bare TiN(100), ordered monolayer of the thiol C11H25NS (R-SH → RS* + ½ H2, R = 11-aminoundecyl), 3.74 molecules per nm², 1 per cell | r²SCAN+rVV10 on rev-vdW-DF2 geometries (remark: not checked against measurements) | ΔE_rxn per molecule (vs uncoated surface + gas, negative if favourable): -2.29 eV | surface work function prior to functionalisation: 2.80 eV
borosilicate glass with an atomic ratio B:Si = 4:15 (modeled as Si30B8O72), reaction B-O + H2 → B-H + H-O of one molecule with one B-O bond, one scissile bond (1.37 Å, chosen for a low TS), attacked B center bound to 3 O, leaving-group O to 1 B and 1 Si at 124° to the scissile bond | r²SCAN on r²SCAN+rVV10 geometries (remark: barely checked against measurements; the glass is a bond-switching model; probably about 0.2 eV too low, to judge by coupled cluster on molecules) | reaction barrier measured from the free molecule and the empty glass: 1.87 eV | barrier to reaction from the molecule's energetically most favourable state beside the bond: 1.86 eV
glassy InGaZnO4, reaction Ga-O + H2O → Ga-OH + H-O of one molecule with one Ga-O bond, at one 1.91 Å bond of the attacked GaO5 unit, selected for low transition-state energy, the leaving O bound to 2 Ga and 1 In at 104° and 105° from the bond | r²SCAN+rVV10 (remark: a learned potential made the glass; other bonds change too; a higher saddle may lie on the way) | ZPE correction to the barrier measured from the separated reactants (free gas and empty glass): 0.09 eV
diamond cubic Si (space group Fd-3m), Al on Si's site next to Pt on Si's site, net spin 0 μB at charge +1 and 1 μB at charge 0 | DD-r²SCAN | trap level E_t − E_v (+/0): 0.32 eV | trap depth E_c − E_t (+/0): 0.83 eV
α-Al2O3, Nb substituting for Al, spin-polarized, total moment 2 μB at charge state 0 and 3 μB at charge state -1 | r²SCAN | configuration-coordinate difference ΔQ between the q = 0 and q = -1 equilibrium geometries: 1.05 amu^½ Å | maximum atomic displacement between charge states 0 and -1: 0.07 angstrom
clean GaP(110) slab, etch step XeF2(g) → F (on 1 Ga) + XeF (near the surface, with no covalent bond to it) (XeF2 breaking its Xe-F bond), surface unit cell of 1.25 nm² | rev-vdW-DF2//r²SCAN+rVV10 (remark: not checked against measurements) | adsorption energy E_ads prior to reaction, with negative values for exothermic adsorption: -0.62 eV | reaction energy from the separated reactants to the product: -0.97 eV
H interstitial near the m-HfO2(001)/a-SiO2 interface, on the a-SiO2 side, 0.2 Å from interface 2, bonds: 1 O at charge +2, 1 Hf and 1 Si at charge -1 | HSE (remark: one site in one model; a metastable level; includes a wider rearrangement of the stack; its rebonding leaves an atom further out short of a bond; the H stays a proton, with its electrons on the stack's own atoms; this method missed its lab check; includes rebonding) | optical level for charge 0 to +1, above the valence-band maximum of monoclinic HfO2: 0.59 eV | reorganization energy in the final charge state, q = 0 → +1: 4.12 eV | configuration-coordinate difference ΔQ between the +1 and 0 charge states: 18.7 amu^½ Å
single F atom on free-standing graphene, divacancy with 4 rim C → N substitutions | rev-vdW-DF2 on r²SCAN+rVV10 geometries (remark: barely checked against measurements) | binding energy at the most stable site (relative to the free atom, positive if bound): 2.05 eV | adsorption energy referenced to ½ F2, at the deepest site: -0.88 eV | relative stability vs an adatom on the pristine sheet at the deepest site (negative = more stable): -0.16 eV
C (space group Fd-3m), Pt on C's site, charge -1, spin 3/2, about Td symmetry, nucleus: C with 3 C at 1.49 Å and 1 Pt at 1.88 Å, 1.88 Å from the atom with the most spin, mean of 4 alike | HSE | principal ¹³C hyperfine coupling constant of smallest magnitude: -1.79 MHz | ¹³C hyperfine tensor eigenvalue with the second-largest absolute value: -1.79 MHz | ¹³C hyperfine principal value A_zz (largest in magnitude): 31.7 MHz | core contribution to A_iso(¹³C): -14.3 MHz
N2O* → N2* + O* on Ru(0001) at a MeCp precoverage of 1.9 nm⁻², 1.59 nm² surface supercell | rev-vdW-DF2 (remark: this method missed its lab check on clean surfaces' barriers; the clean surface's value is doubtful; the clean surface's cell may differ in width) | difference in gas-referenced transition-state energy between the covered and clean surfaces (covered − clean): -0.03 eV
W2N (space group I41/amd), suspended 0.48 nm diameter [001]-oriented nanowire, 12 atoms/cell, cell formula W8N4 | PBEsol on rescaled r²SCAN geometries (remark: functionals differ widely on its moments) | largest local magnetic moment on any atom: 0.12 μB | lowest signed atom-resolved magnetic moment (positive along the largest moment): -0.12 μB | net magnetic moment per 12-atom cell (sum of atomic moments): 0.00 μB
β-Si3N4(0001) surface with 6.0 NH2 and 6.0 NH groups per nm², N atom (in a molecule with no bond to the surface; bonded to 2 C and Si; accepting an H bond from N; one of 3 alike) of intact adsorbed SiH(NMe2)3, surface coverage 0.67 nm⁻² | PBEsol ΔSCF on r²SCAN+rVV10 geometries (remark: its lab check passed, but had no case like this) | E_B(N 1s) (adsorbate-free surface E_vac = 0, calibrated to one experimental line): 403.31 eV | N 1s binding energy shift relative to the substrate peak: 2.76 eV